DFT results

Q: What does PBEsol ΔSCF on r²SCAN+rVV10 geometries give for a C atom (in a molecule with no bond to the surface; bonded to 3 C) of intact adsorbed benzaldehyde on α-cristobalite SiO₂(101) surface with 4.9 single silanol groups per nm² (areal coverage of 0.61 per square nanometer) (remark: its lab check passed, but had no case like this)?
A: The C 1s core-level binding energy (CLBE, from the surface's pre-adsorption vacuum level, aligned to one measured peak) is 290.89 eV.